DFT results

1. alpha-quartz GeO2 (P3121), vacancy of Ge next to interstitial H, charge -1, C1 symmetry, atom: the defect's H, with 1 O as neighbours: r²SCAN largest principal self-force constant with all other atoms frozen 27.4 eV/Å², on-site IFC (intermediate axis, other atoms fixed) 5.22 eV/Å², on-site force constant along the softest direction (all other atoms fixed) 2.84 eV/Å², harmonic zero-point energy difference (H minus D) 84 meV
2. ordered Hf$_{0.5}$Zr$_{0.5}$O$_2$ (Pc), Ti–H defect pair (Ti$_{Hf}$–H$_{i}$), polar orthorhombic phase, Hf and Zr in alternate (001) planes, charge -3, C1 symmetry, atom: the defect's H, with 1 Zr, 1 Hf and 5 O as neighbours: r²SCAN largest principal self-force constant with all other atoms frozen 8.71 eV/Å², on-site IFC (intermediate axis, other atoms fixed) 6.82 eV/Å², on-site force constant along the softest direction (all other atoms fixed) 3.91 eV/Å², harmonic zero-point energy difference (H minus D) 70 meV
3. β-Ga$_2$O$_3$ (C2/m), Be–vacancy defect pair (Be$_{Ga}$–Va$_{O}$), charge -1, at a 6-fold site of Ga and a 3-fold site of O, C1 but nearly Cs symmetry, atom: the defect's Be, with 3 O as neighbours: r²SCAN largest principal self-force constant with all other atoms frozen 20.4 eV/Å², on-site IFC (intermediate axis, other atoms fixed) 18.9 eV/Å², on-site force constant along the softest direction (all other atoms fixed) 5.67 eV/Å²
4. orthorhombic HfO$_2$ (Pca2$_1$), C–C defect pair (C$_{O}$–C$_{O}$), charge -1, at a 4-fold site of O, C1 symmetry, atom: the other of the defect's two C, with 1 C, 4 Hf and 1 O as neighbours: r²SCAN largest principal self-force constant with all other atoms frozen 29.5 eV/Å², on-site IFC (intermediate axis, other atoms fixed) 21.7 eV/Å², on-site force constant along the softest direction (all other atoms fixed) 9.73 eV/Å²
5. alpha-Ge, In–Li defect pair (In$_{Ge}$–Li$_{i}$), at the measured lattice, charge 0, C3v symmetry, atom: the defect's Li, with 9 Ge and 1 In as neighbours: r²SCAN largest principal self-force constant with all other atoms frozen 3.42 eV/Å², on-site IFC (intermediate axis, other atoms fixed) 2.77 eV/Å², on-site force constant along the softest direction (all other atoms fixed) 2.72 eV/Å²
6. zinc-blende InP (F-43m), Be on In's site next to P on In's site, charge +1, Cs symmetry, atom: the defect's Be, with 4 P as neighbours: r²SCAN (remark: further local modes may be missing; the cell may be too small) largest principal self-force constant with all other atoms frozen 7.38 eV/Å², on-site IFC (intermediate axis, other atoms fixed) 6.05 eV/Å², on-site force constant along the softest direction (all other atoms fixed) 2.27 eV/Å²
7. 2H-AlN, N–N defect pair (N$_{i}$–N$_{i}$), charge -2, Cs symmetry, atom: the defect's N with the shorter distance to its nearest N, with 1 N and 4 Al as neighbours: r²SCAN largest principal self-force constant with all other atoms frozen 41.2 eV/Å², on-site IFC (intermediate axis, other atoms fixed) 25.4 eV/Å², on-site force constant along the softest direction (all other atoms fixed) 5.82 eV/Å²
8. CuAu-I ordered InGaAs2 (P-4m2), Zn on Ga's site next to interstitial H, In and Ga in alternate (001) planes (the real alloy is mostly random), charge 0, Cs symmetry, atom: the defect's H, with 1 As as neighbours: r²SCAN largest principal self-force constant with all other atoms frozen 16.2 eV/Å², on-site IFC (intermediate axis, other atoms fixed) 0.87 eV/Å², on-site force constant along the softest direction (all other atoms fixed) 0.60 eV/Å², harmonic zero-point energy difference (H minus D) 54 meV
9. diamond cubic Si (Fd-3m), S on Si's site next to Se on Si's site, charge 0, C3v symmetry, atom: the defect's S, with 3 Si as neighbours: r²SCAN largest principal self-force constant with all other atoms frozen 9.00 eV/Å², on-site IFC (intermediate axis, other atoms fixed) 8.91 eV/Å², on-site force constant along the softest direction (all other atoms fixed) 4.29 eV/Å²
10. h-BN (P63/mmc), C on B's site next to N on B's site, at the measured lattice, charge -1, C1 symmetry, atom: the defect's N, with 2 N as neighbours: r²SCAN (remark: the structure may be metastable in r2SCAN) largest principal self-force constant with all other atoms frozen 28.6 eV/Å², on-site IFC (intermediate axis, other atoms fixed) 23.5 eV/Å², on-site force constant along the softest direction (all other atoms fixed) 8.43 eV/Å²
11. 4H-SiC (P6$_3$mc), C–N defect pair (C$_{Si}$–N$_{C}$), 4H polytype, charge 0, Cs symmetry, atom: the defect's C, with 3 C as neighbours: r²SCAN largest principal self-force constant with all other atoms frozen 27.4 eV/Å², on-site IFC (intermediate axis, other atoms fixed) 27.3 eV/Å², on-site force constant along the softest direction (all other atoms fixed) 9.91 eV/Å²